First-principles data

Compound, Space group, Method, Result
Lu2Mn3NiGe4, C222, DFT-HSE06, net spin moment 1.26 μB/atom
Sc₃IrGa₂Al₃, P6̄2m, DFT-PBEsol, E_f -0.81 eV/atom